Crystal	Space group	Functional	K_0 [GPa]
Ga3Hg2Cu3Te8	P-4	r2SCAN+rVV10	53
Ni2MgO4	I41/amd	r2SCAN	176
Mn2Nb	P63/mmc	r2SCAN	112
MoVB2	Amm2	r2SCAN	307
HgMg2Se3	Cmc21	r2SCAN	49
Fe2BP3O12	P63/m	r2SCAN+U	74
Fe7Mn6	R3m	r2SCAN	112
pyrite-type iridium oxide	-	r2SCAN+rVV10	330
AgAuS2	C2/m	r2SCAN	32
Ca2K3SbO6	C2/m	r2SCAN+rVV10	83
VIn31N32	Pm-3m	r2SCAN	187
Ba2CrWO6	I4/mmm	r2SCAN+U	172
barium tetratitanate (BaTi4O9)	Pmmn	r2SCAN+U	154
HfTiB4	P6/mmm	r2SCAN	257
GeTeS	P21/c	r2SCAN+rVV10	18
Rh5Fe2Si	Pbam	r2SCAN	236